ordered Cd0.5Zn0.5Te [P4/mmm, tetragonal] was studied in LAK, where its density of states within about 0.2 eV of the Fermi energy equals 0.385 states/eV per atom and its Fermi-surface average of v_F equals 4.944 10⁵ m/s. Sn2ZnHgO6 [R3, rhombohedral] (+1.2% biaxial strain in the (0001) plane) was studied in TASK, where its orientationally averaged effective hole mass (harmonic average) equals 3.131 m_e.